Calculated properties

Task: estimate the LDA result for tetragonal NiCs2H4 (I4/mmm, #139).
Answer: single-crystal elastic constant C13 14.21 GPa, single-crystal elastic constant C33 36.45 GPa, single-crystal elastic constant C44 7.57 GPa, ν (Hill average) 0.379, vL (polycrystal) 2.419 km s⁻¹ and speed of sound (shear waves, polycrystal) 1.069 km s⁻¹

Task: estimate the r2SCAN result for tetragonal MgFe2MnN (P4/mmm, #123).
Answer: single-crystal elastic constant C13 67.85 GPa, single-crystal elastic constant C33 270.8 GPa, single-crystal elastic constant C44 34.37 GPa, largest atomic spin magnetic moment 3.283 μ_B, ν (Hill average) 0.321 and vL (polycrystal) 6.436 km s⁻¹

Task: estimate the PBEsol result for BaMgAuAg (R3m).
Answer: single-crystal elastic constant C13 22.66 GPa, single-crystal elastic constant C33 56.63 GPa, single-crystal elastic constant C44 15.63 GPa, ν (Hill average) 0.295, vL (polycrystal) 3.068 km s⁻¹ and speed of sound (shear waves, polycrystal) 1.654 km s⁻¹

Q: What does PBEsol give for tetragonal ZnHgMg2Se4 (I-42m, #121)?
A: The single-crystal elastic constant C13 is 45.79 GPa, the single-crystal elastic constant C33 is 64.79 GPa, the single-crystal elastic constant C44 is 23.66 GPa, the ν (Hill average) is 0.354, the vL (polycrystal) is 3.862 km s⁻¹ and the speed of sound (shear waves, polycrystal) is 1.836 km s⁻¹.

Task: estimate the PBEsol result for BaGaAlTe4 (P4/nbm).
Answer: single-crystal elastic constant C13 14.90 GPa, single-crystal elastic constant C33 59.73 GPa, single-crystal elastic constant C44 14.32 GPa, ν (Hill average) 0.262, vL (polycrystal) 2.889 km s⁻¹ and speed of sound (shear waves, polycrystal) 1.640 km s⁻¹

Task: estimate the PBEsol result for tetragonal Cr2LaP2 (I4/mmm, #139).
Answer: single-crystal elastic constant C13 104.5 GPa, single-crystal elastic constant C33 139.7 GPa, single-crystal elastic constant C44 62.02 GPa, largest atomic spin magnetic moment 0.743 μ_B, ν (Hill average) 0.331 and vL (polycrystal) 5.477 km s⁻¹

Task: estimate the PBEsol result for tetragonal Ni3CoHf2Si4 (P-4m2, #115).
Answer: single-crystal elastic constant C13 157.9 GPa, single-crystal elastic constant C33 309.9 GPa, single-crystal elastic constant C44 104.5 GPa, largest atomic spin magnetic moment 0.320 μ_B and ν (Hill average) 0.300

Task: estimate the PBEsol result for MgB2S4 (I4/m).
Answer: single-crystal elastic constant C13 8.90 GPa, single-crystal elastic constant C33 175.7 GPa, single-crystal elastic constant C44 15.47 GPa, ν (Hill average) 0.228, vL (polycrystal) 5.561 km s⁻¹ and speed of sound (shear waves, polycrystal) 3.300 km s⁻¹